crystal; symmetry; case; method; remark; formation energy per atom [eV/atom]
FePt2Ni; I4/mmm; -; r2SCAN; -; -0.29
BeCd3SeTe3; Amm2; -; PBEsol; -; -0.39
HfTa2C; Cmmm; Cmmm order with 44% unlike pairs; RPA@r2SCAN; -; -0.32
Sn2GeSSe5; P3m1; -; rVV10; -; -0.23
Li2LaSi2; P4/mmm; -; RPA@r2SCAN; -; -0.40
B13O2; R-3m; -; LDA; doubtful: it includes the strain energy of another functional's geometry; -0.14
Cu6InO8; Fm-3m; -; r2SCAN; doubtful: two programs disagree under PBEsol; -0.91
Ti2ScN; R-3m; -; HSE06; -; -0.92
GeSc2S2Te2; Imm2; -; PBEsol; -; -1.04
Ag2TiSSe2; Cmc2_1; -; r2SCAN; -; -0.70
ScHfN; P-6m2; -; PET-MAD-S 1.6 (machine-learned potential); -; -1.35
Mg4BC; P-3m1; P-3m1 site ordering, fraction of unlike pairs = 100%; PBEsol+D3; doubtful: it includes the strain energy of another functional's geometry; 0.05
PtAuSb2; P-3m1; -; rMS-RPBEl; -; -0.31
SrIn; Cmcm; -; r2SCAN; -; -0.56
CoSb2O6; P-31m; -; HSE06; doubtful: it includes the strain energy of another functional's geometry; -1.45
YSc2In2N5; I4/mmm; -; LDA; doubtful: it includes the strain energy of another functional's geometry; -1.51
Sc5HfN6; C2/m; -; r2SCAN; -; -2.24
MnPtCo4; Cmmm; -; PBEsol; -; -0.03
RaSnCl6; R-3; -; revTPSS; -; -1.60
Ru8Ge; I4/mmm; -; r2SCAN; doubtful: it includes the strain energy of another functional's geometry; 0.07
Hf3Zr3GaBi2; P-62m; -; r2SCAN; -; -0.48
NaLaTa2O6; Fm-3m; -; optB88-vdW; -; -3.19
MoV2C; Cmcm; -; MACE-MPA-0 (machine-learned potential); -; -0.22
CsLuTe2; P63/mmc; -; LDA; -; -1.34